With HSE06, we obtain for a Ru interstitial in wurtzite gallium mononitride [P6₃mc] (charge +1, spin 1/2, about Cs symmetry, nucleus: Ga with 4 N at 1.90 to 1.94 Å, 4.2 Å from the atom with the most spin) (remark: this charge is never the stable one; the isotropic part lacks core polarization) an isotropic ⁶⁹Ga hyperfine coupling a of 209 MHz and an axial ⁶⁹Ga hyperfine coupling b (A∥ = a + 2b) of 10.9 MHz.